formula & case & method & remark & E_seg^FS (substitutional site in bulk Al → most stable site on either fracture surface, negative = bound) [eV] \\
\hline
Zr at the Σ11 (113)[1-10] symmetric tilt grain boundary of fcc Al & one solute atom per 0.93 nm² & r²SCAN & not checked against measurements; may depend on the cell's size & 0.00 \\